First-principles data

isolated neutral Na–Ba atom pair, most stable electronic state found | scalar-relativistic r²SCAN | energy gap between the two lowest electronic configurations found at 1.1 Å: 0.24 eV | energy gap between the two lowest electronic configurations found at 1.2 Å: 0.38 eV | energy gap between the two lowest electronic configurations found at 1.3 Å: 0.32 eV | energy gap between the two lowest electronic configurations found at 1.4 Å: 0.18 eV | energy gap between the two lowest electronic configurations found at 1.6 Å: 0.17 eV | energy gap between the two lowest electronic configurations found at 1.8 Å: 0.27 eV
the reaction AlH(CH3)2* + NiCl2* → AlH(CH3)2Cl* + NiCl* on Al/Ni-terminated NiAl(110) | RPBE//rev-vdW-DF2 (remark: this method puts whole depositions too far uphill) | ΔE of reaction with adsorbates at infinite separation: 0.38 eV